Calculated properties

Crystal & Symmetry & System & Theory & Remark & Result \\
\hline
reaction cyclo[C(CH)CHCHCHCH]* → cyclo[C(C)CHCHCHCH]* + H* on Si-terminated HfSi(210) (axes b < c < a) & - & - & RPBE//rev-vdW-DF2 & - & E_a from the adsorbed reactant 0.86 eV \\
polar Pca2₁ Hf0.75Zr0.25O2 containing Mg on 6.25% of cation sites together with compensating O-site vacancies on 3.12% of O sites & - & unstressed, disorder represented by a single Hf23Zr7Mg2O62 quasirandom cell & r2SCAN+rVV10 & not checked against measurements & bulk modulus (Voigt–Reuss–Hill average) 215 GPa; G_H 103 GPa \\
Ba/Mo co-substituted Pca2₁ ZrO2 (Ba on 3.12% of cation sites, Mo on 3.12% of cation sites) & - & unstressed, disorder represented by a single Zr30BaMoO64 quasirandom cell & r²SCAN & not checked against measurements & unit-cell dimension a 5.346 Å; lattice constant b 5.099 Å; c-axis length 5.132 Å \\
diamond (carbon) & - & complex formed by a B substitutional and a Be substitutional, charge 0, spin 1/2, about Cs symmetry, nucleus: C with 4 C at 1.50 to 1.55 Å, 1.5 Å from the atom with the most spin, mean of 2 alike & DD-PBE0 on HSE06 geometries & probably depends on the cell's size & isotropic HFCC for ¹³C -6.33 MHz; axial component b of the carbon-13 hyperfine tensor (A∥ = a + 2b) 2.75 MHz; atomic spin population (Voronoi partitioning) 0.013 electrons \\
In2O3 (amorphous) & - & O atom (neighbours In at 2.05 Å (which has 6 O), In at 2.05 Å (5 O), In at 2.15 Å (6 O)), quenched structure 6, no defects, broadening of 1 eV, energy axis shifted so the ZnO peak matches experiment & LAK with a full core hole on r2SCAN geometries & not checked against measurements; a learned potential made the glass & σ_peak (O K-edge absorption, 1st of 3 peaks) 0.79 Mb; maximum cross-section σ_max of O K-edge absorption peak 2 of 3 0.88 Mb; maximum cross-section of the 3rd of 3 peaks in the O K-edge absorption spectrum 0.48 Mb \\
hydroxylated m-HfO2(-111) surface with 2.3 nm⁻² terminal and 2.3 nm⁻² bridging OH & - & reaction O-H* + ZrBr4 → O-ZrBr3* + HBr (first ligand exchange), slab area 1.31 nm² per cell & r2SCAN+rVV10 & other bonds change too & ZPE(TS) − ZPE(adsorbed reactants) -0.13 eV; vibrational zero-point contribution to the saddle-point energy relative to the reactants at infinite separation -0.11 eV; ΔZPE (separated reactants → separated products) -0.13 eV \\
a-InGaZnO4 terminated by OH at an areal density of 6.9 nm⁻² & - & band of the O-H stretch of hydrogen-bonded OH bonded to Al, Ga and In (one mode per cell) at the reacting site after the step O-H* + O-AlMe2* → (O)2AlMe* + CH4 (earlier: AlMe3 monomer binds at O-H and loses Me as CH4), supercell cross-section 1.2 nm² & rev-vdW-DF2 & one small patch, and a learned potential made the glass; the product may have lower forms & avg. bond length (stretching bonds) 1.010 Å \\
m-HfO2(001) on a-SiO2 & - & Hf atom (bonded to 5 O at 2.07 to 2.31 Å and 1 Hf at 3.16 Å; 1.8 Å from the defect's centre; 1.6 Å into the monoclinic HfO2 from the interface) at an O vacancy (charge -1; spin moment 1 μB; 0.8 Å into the monoclinic HfO2 from the interface) in a stack & HSE06 ΔSCF & atoms' shifts narrowly missed their lab check; one small model of the interface; the mean of any spin-split line; the frozen core made Hf's shifts 21% too large in test molecules & XPS binding-energy shift of Hf 4f from the same atom's defect-free value -1.58 eV \\
interstitial H atom near the interface of Al2O3 with Al0.25Ga0.75N(0001) & - & 2.1 Å inside the amorphous Al2O3 from interface 2, where it meets the N face (000-1) of Al0.25Ga0.75N, charge +1 geometry bonded to 1 O, charge -1 geometry bonded to 2 Al & TASK & one site in one model; a metastable level in HSE06; its depth differs with its charge; the same calculation in HSE06 missed its lab check & (0/-1) charge transition level above the VBM of Al0.25Ga0.75N 0.58 eV \\
boron phosphide & F-43m, #216 & sheared along [11-2] on (111), cell otherwise free to relax & RPBE & not checked against measurements; another distortion may set in much earlier; the crystal gives way abruptly & engineering shear strain γ_m corresponding to the stress maximum 46.4 % \\
reaction Co(tmeda)Cl2* → Co(CH3N(CH2)CH2CH2N(CH3)CH3)Cl2* + H* on Co/Si-terminated CoSi(100) precovered with 6.4 Cl per nm² & - & 1.56 nm² cell, tmeda: tetramethylethylenediamine & harmonic transition-state theory on RPBE//rev-vdW-DF2 & the barrier may be too low, as DFT didn't follow the whole path; may be too fast, as any rise to the separated fragments isn't counted; the reactant is unbound in this method, so this means little & log10(k_1/s⁻¹), forward step, T = 200 °C -0.7; log10(k_1/s⁻¹), forward step, T = 300 °C 1.8; log10(k_1/s⁻¹), forward step, T = 400 °C 3.6 \\
sapphire (aluminium oxide) & - & complex formed by an Y dopant on an Al site and a missing Al atom, charge -3, atom: Y with 7 O at 1.98 to 2.84 Å, part of the defect & r2SCAN ΔSCF & such values missed their lab check, which had only other elements & Y 3d core-level shift with respect to Y_Al in the 0 charge state -1.25 eV; initial-state term of ΔE_B(Y 3d) (reference: Y on the Al site, defect charge 0) -1.30 eV; final-state component of the Y 3d CLS (vs. Y_Al with q = 0) 0.05 eV \\
clean β-Ga2O3(010) & - & ordered monolayer of the alcohol C8H18O (R-OH → RO* + H*, R = octyl, H* on a surface anion), molecules packed at 2.91 per nm², 2 to a cell & rev-vdW-DF2 & includes a rearrangement of the surface & n(gauche) for the tail bonds 0 per cell; mean number of adsorbate–substrate bonds 1 per molecule; average distance from the adsorbate's O to the surface Ga atoms it is bonded to 1.81 Å \\
α-cristobalite SiO2(101) slab bearing 4.9 single silanols (≡Si-OH) per square nanometer of surface & - & band of the O-H stretch of OH bonded to Hf (the 2nd highest in wavenumber of 3 such; one mode per cell) at the reacting site after the step O-HfCl(OH)2* + H2O → O-Hf(OH)3* + HCl (earlier: HfCl4 binds at O-H and loses Cl as HCl, then H2O replaces the grafted group's Cl with OH, releasing HCl (twice)), supercell cross-section 1.6 nm² & r2SCAN+rVV10 & the product may have lower forms & avg. bond length (stretching bonds) 0.959 Å; Cartesian spring constant between the bonded atoms along the internuclear axis 51.2 eV/Å² \\
SiH3SiH2SiH2(ads) on NiSi2(111) (Si-term., 1.7 PF3/nm² preadsorbed) & - & cell cross-section 1.15 nm^2 & rev-vdW-DF2 & an adsorbed state may be short-lived & Bader net charge Q_ads 0.03 e; adsorbate-induced work function change 0.10 eV; upper end of the adsorbate's harmonic vibrational spectrum 2156 cm⁻¹ \\
the reaction NiCp2(g) + 5 H2(g) → Ni(s) + 5 C2H4(g) & - & - & CCSD(T) with measured sublimation enthalpies & - & ΔH_r at 298 K -0.27 eV \\
Ga-O bond breaking by H2SO4(aq) in Ga2O3 modeled as a Ga(OH)2(H2O)-OGa(OH)2(H2O) cluster & - & 1 M pre-complexed etchant, +3 explicit H2O, new metal-ligand bond forms first & PBE0-D3(BJ)/SMD//B3LYP-D4 & this method missed its lab check; the change with temperature is unreliable; the metal has fewer neighbors than in many solids, so may react far more easily than its film; the metal may hold too few waters; ωB97M-V's barriers on metals are below measured ones; forms with a further bridge, which can be much lower, were left out & log10 of the reaction rate per bond in 1/s from the Eyring equation at 80 °C with the preassociated etchant complex at 1 M 5.5; log10 of the reaction rate per bond in 1/s from the Eyring equation at 160 °C with the preassociated etchant complex at 1 M 6.8 \\
hexagonal lanthanum(III) oxide & P-3m1, #164 & vanadium dopant on a La site, total magnetization (μB): 2 for q = 0, 3 for q = -1 & HISS & one vibration describes it poorly; the host also self-traps holes; such barriers missed their lab check, and real ones can be far lower & classical barrier for hole capture at charge state -1 (configuration-coordinate diagram) 2.19 eV \\
Cd-doped Ge (Fd-3m, 3.4×10²⁰ cm⁻³, 0.781 at.% substitutional Cd) & - & periodically repeated neutral dopants, lattice constants fixed at the undoped r2SCAN values, no SOC, L-point conduction band edge & LAK on r2SCAN geometries & not checked against measurements; its carriers are neither clearly free nor bound & conduction band edge shift ΔE_c on doping (lowest split level) 0.023 eV; spectral weight of the lowest level formed by splitting of the conduction band edge E_c 84 %; doping-induced shift of the second-lowest level of the split conduction band edge 0.119 eV; spectral weight of the second-lowest level of the split conduction band edge 12 % \\
Al at the Σ3 STGB (boundary plane (111), tilt axis [1-10]) in bcc W & - & taking the place of tungsten atoms, 2.87 solute atoms per square nanometre & PBEsol + Landauer transport & the same calculation in r2SCAN missed its lab check on pure metals' clean boundaries; the functionals differ widely on the added resistance; may not be converged & Δγ_GB (specific resistance change from the clean GB) 0.25 fΩ m²; AR 1.66 fΩ m²; mean reflection coefficient for electrons 60.7 %; specific Landauer conductance (per unit area) 0.3659 ×10¹⁵ S/m² \\
monoclinic ZrO2(-111) hydroxylated to 4.5 bridged OH groups/nm² & - & Hf atom (in C4H12HfN2; bonded to 2 N, and to 4 O of the surface) of the adsorbed product of the step O-H* + O-Hf(NMe2)3* → (O)2Hf(NMe2)2* + HNMe2 (earlier: Hf(NMe2)4 binds at O-H and loses NMe2 as HNMe2), θ = 0.75 nm⁻² & PBEsol ΔSCF on r2SCAN+rVV10 geometries & not checked against measurements; the product may have lower forms; less sure for a transition metal in a compound & Hf 4f7/2 core-level binding energy shift relative to hafnium bonded to 4 nitrogen atoms in gas-phase tetrakis(dimethylamido)hafnium -0.25 eV \\
Ta-site Zr in amorphous TaC & - & averaged over sites & PBEsol on r2SCAN geometries & not checked against measurements; a learned potential made the glass; sites were chosen for an easy hop of the host's atom & binding energy to a neighboring Ta vacancy (positive = attractive) 0.27 eV; migration energy for exchange with a neighbouring Ta vacancy 1.04 eV; Q − Q_self for the vacancy hop, with Ta as the self-diffusing atom (barrier difference less binding) -0.72 eV \\
Ca/Ta co-substituted Pca2₁ ZrO2 (Ca on 6.25% of cation sites, Ta on 12.5% of cation sites) & - & unstressed, disorder represented by a single Zr26Ta4Ca2O64 quasirandom cell & r²SCAN & - & average clamped static dielectric constant 28.6; static k value along the long a-axis at fixed strain 22.6; static dielectric constant along b at fixed strain 33.1; ε_33^S (static, polar axis c) 30.0 \\
interstitial H in amorphous In-Sn-Zn oxide (In:Sn:Zn = 1:1:1) & - & 150-atom sample no. 2, Fermi level at the conduction band minimum, against ½H2 & HISS & a learned potential made the glass; not checked against measurements; includes a lasting rearrangement of the glass & minimum E_form over sites (q = -1, hydroxyl next to 2 trapped electrons) -0.43 eV \\
AlAs & F-43m & under a constant hydrostatic pressure of 4 GPa, in tension along [111], other stresses relaxed, stress and strain counted from the hydrostatic state & r²SCAN & on a coarse k-mesh that may miss the band edges & band gap at the r2SCAN maximum stress 0.18 eV \\
non-crystalline Ga-Zn oxide of metal composition Ga:Zn = 5:1 & - & O atom (bonded to 2 Ga and 1 Zn; 3.10 Å from the defect) at an O vacancy (charge 0; the missing O was bonded to 3 Ga; nearest metals Ga at 1.5 Å, Ga at 1.6 Å, Ga at 2.8 Å, Ga at 3.1 Å and Ga at 3.7 Å) & r²SCAN & not checked against measurements; a learned potential made the glass; with the core hole its sign may differ & O 1s binding energy shift without final-state effects, relative to the O average in the defect-free film -0.09 eV; initial-state O 1s core-level shift (CLS) from the same atom's binding energy in the pristine structure 0.00 eV \\
non-crystalline In-Ga oxide of metal composition In:Ga = 2:1 & - & O atom (bonded to 2 In and 1 Ga; 1.52 Å from the defect) at an O vacancy holding two H (charge +2; as one H on metal and a hydroxyl; the missing O was bonded to 1 In and 2 Ga; nearest metals Ga at 1.8 Å, Ga at 2.0 Å, In at 2.6 Å, In at 3.3 Å and In at 3.3 Å) & r²SCAN & such values missed their lab check; a learned potential made the glass; includes a lasting rearrangement of the glass; the sign means little, as η is near 1 & ¹⁷O C_Q 3.98 MHz; EFG asymmetry parameter η 0.99 \\
hexagonal gallium(III) nitride & - & complex formed by a Ca dopant on a Ga site and a Fe dopant on a Ga site, ground-state configuration in each charge state & r²SCAN & not checked against measurements & E(-1/0) - E_VBM 0.74 eV; linear pressure coefficient of ε(0/-1) − E_VBM 10 meV/GPa; pressure derivative of the (0/-1) level depth below the conduction-band minimum 26 meV/GPa \\
molybdenum & Im-3m, #229 & cleavage through a sheet of Ru on Mo sites in the (100) plane, Ru areal density 2.52 nm⁻², i.e. 1 per 4 in-plane primitive cells, uncharged cell, interlayer spacing 1.58 Å at the cut & PBEsol on rescaled r2SCAN geometries & not checked against measurements; may be of another magnetic state & relaxed W_sep (total for the two surfaces) 6.59 J/m^2 \\
antipolar orthorhombic (Pbca) ZrO2 with S on 6.25% of the anion sites & - & stress-free, Zr32O60S4 cell & PBEsol & not checked against measurements & shortest axis of the pseudocubic unit cell 5.067 Å; intermediate pseudocubic lattice parameter 5.122 Å; largest pseudocubic lattice parameter 5.328 Å \\
PtHF5 + H2 → PtH2F4 + HF protolysis transition state in the gas phase & - & 2-step triplet route, step 2 & ωB97X-D3(BJ) & - & imaginary-mode wavenumber (magnitude) 218 cm⁻¹; net Hirshfeld charge on the first reactant moiety -0.24 e; summed atomic spin populations Σρ_spin of the reactant 1 fragment 1.15 \\
wurtzite AlN & P63mc & Zn on Al's site next to a vacancy of Al, charge 0, spin 1, about Cs symmetry, nucleus: Al with 4 N at 1.87 to 1.88 Å, 5.11 Å from the atom with the most spin, mean of 2 alike & r2SCAN on HSE06 geometries & the ground state is unsure; may be spin-contaminated & aluminum-27 nuclear quadrupole coupling eQV_zz/h 2.77 MHz; atomic spin population (Voronoi partitioning) -0.001 electrons \\